Simulation summary

Task: estimate the DFT (r2SCAN) result for a Zn atom (bonded to 4 O; 2.55 Å from the defect) at interstitial H (charge +1; as a hydroxyl; nearest metals Zn at 2.4 Å, Zn at 2.6 Å, Zn at 2.6 Å, In at 2.7 Å and In at 2.8 Å) in amorphous indium zinc oxide with an atomic In:Zn ratio of 1:2 (remark: not checked against measurements; a learned potential made the glass; without the cell's charged background, about 0.2 eV higher per unit of positive charge; with the core hole its sign may differ).
Answer: initial-state zinc 1s core-electron binding energy minus its mean value in the film without defects -0.01 eV and Zn 1s BE shift (initial state only, same atom, defective minus pristine) 0.19 eV